Calculated properties

| compound | system | theory | remark | XPS chemical shift ΔEb of the Zn 2p level relative to its mean in the defect-free film [eV] |
|---|---|---|---|---|
| amorphous InGaZnO4 (a-InGaZnO4) | Zn atom (with a share of the trapped electrons; neighbours O at 1.93, 1.99 and 2.12 Å; nearest metal In at 2.69 Å; 2.92 Å from the defect) at interstitial H (charge -1; as a hydroxyl; nearest metals Ga at 2.5 Å, In at 2.6 Å, Zn at 2.8 Å, Zn at 2.9 Å and In at 3.1 Å) | r2SCAN ΔSCF | not checked against measurements; a learned potential made the glass; it may ionize in a larger cell; metals trap two of the electrons, and in HSE06 such forms are almost never as stable as charge +1; without the cell's charged background, about 0.2 eV higher per unit of positive charge | -0.36 |